DFT results

Crystal	Space group	System	Theory	Remark	Result
h-BN	P63/mmc	Al on B's site next to N on B's site, at the measured lattice, charge -1, spin 1/2, about C1 symmetry, nucleus: N with 3 N at 1.42 to 1.48 Å, part of the defect, 4.41 Å from the atom with the most spin	PBEsol on HSE06 geometries	this charge is never the stable one; a lower, rearranged state exists	isotropic ¹⁴N hyperfine coupling a 2.10 MHz; axial ¹⁴N hyperfine coupling b (A∥ = a + 2b) 0.06 MHz; quadrupole coupling eQVzz/h of ¹⁴N -7.50 MHz; net spin on the atom (in its Voronoi cell) 0.001 electrons
wurtzite GaN	-	Cd_Ga-Mg_Ga, charge -1, spin 1/2, about Cs symmetry, nucleus: N with 3 Ga at 1.90 to 1.93 Å and 1 Cd at 2.15 Å, 3.49 Å from the atom with the most spin, mean of 2 alike	r2SCAN on HSE06 geometries	in a test radical the isotropic part was over 25% off the all-electron value	isotropic ¹⁴N hyperfine coupling a 4.12 MHz; axial ¹⁴N hyperfine coupling b (A∥ = a + 2b) 3.59 MHz
wurtzite AlN	-	S_N-Zn_Al, charge +1, spin 1/2, about Cs symmetry, nucleus: N with 4 Al at 1.89 to 1.90 Å, 2.91 Å from the atom with the most spin, mean of 2 alike	r2SCAN on HSE06 geometries	in a test radical the isotropic part was over 25% off the all-electron value	isotropic ¹⁴N hyperfine coupling a 3.62 MHz; axial ¹⁴N hyperfine coupling b (A∥ = a + 2b) 2.98 MHz